DFT results

loss of one F atom from adsorbed IrF$_4$ to the Ir(100) surface, leaving IrF$_3$* and F* | harmonic transition-state theory on RPBE//rev-vdW-DF2 | log10(k$_1$/s⁻¹), forward step, T = 200 °C: 11.3 | log10(k$_1$/s⁻¹), forward step, T = 300 °C: 11.7 | log10(k$_1$/s⁻¹), forward step, T = 400 °C: 11.9 | log10 of the site-normalized backward rate constant in s⁻¹ at unit coverages, 300 °C: 3.9
reaction Rh(C2H4)2(acac)* → Rh(C2H4)2* + acac* on Rh(111) precovered with 15.9 Zn per nm², 1.57 nm² cell, acac: acetylacetonate | harmonic transition-state theory on rev-vdW-DF2 (remark: this method missed its lab check on clean surfaces' barriers; DFT didn't follow the whole path; may be too fast, as any rise to the separated fragments isn't counted) | log10(k$_1$/s⁻¹), forward step, T = 200 °C: 5.9 | log10(k$_1$/s⁻¹), forward step, T = 300 °C: 6.9 | log10(k$_1$/s⁻¹), forward step, T = 400 °C: 7.7 | log₁₀ of the surface reaction probability per collision from the gas phase at 300 °C: -4.4
decomposition of (CH3)2NNH2* to CH3N(CH2)NH2* + H* over Ru(0001) in the presence of coadsorbed cyclopentadienyl (Cp) at 1.9 nm⁻², 1.59 nm² of surface per periodic cell | harmonic transition-state theory on RPBE//rev-vdW-DF2 (remark: may be too fast, as any rise to the separated fragments isn't counted; the reactant is unbound in this method, so this means little) | log10(k$_1$/s⁻¹), forward step, T = 200 °C: 5.6 | log10(k$_1$/s⁻¹), forward step, T = 300 °C: 6.8 | log10(k$_1$/s⁻¹), forward step, T = 400 °C: 7.7
splitting of surface-bound (CH$_3$)$_3$CNH$_2$ into surface-bound CH$_3$C(CH$_2$)(CH$_3$)NH$_2$ and H on the molybdenum (110) surface already carrying 2.3 ethylcyclopentadienyl ligands per square nanometer, 1.75 nm² cell | harmonic transition-state theory on RPBE//rev-vdW-DF2 (remark: may be too fast, as any rise to the separated fragments isn't counted; the reactant is unbound in this method, so this means little) | log10(k$_1$/s⁻¹), forward step, T = 200 °C: 1.4 | log10(k$_1$/s⁻¹), forward step, T = 300 °C: 3.3 | log10(k$_1$/s⁻¹), forward step, T = 400 °C: 4.7